First-principles data

We ran rev-vdW-DF2 on Co(cyclo[CCHCHCHCH]) adsorbed on Si-terminated CoSi2(111) precovered with 2.0 Co(Cp) per nm² (1.49 nm² surface supercell) and found that its minimum bond length from adsorbed-species cobalt to surface silicon is 2.42 Å, its shortest Co(adsorbate)–Co(surface) bond length is 2.67 Å, its minimum bond length from adsorbed-species carbon to surface silicon is 1.93 Å, its maximum Co-C bond length within the adsorbate is 2.14 Å and its d_max(C-C) within the adsorbate is 1.45 Å.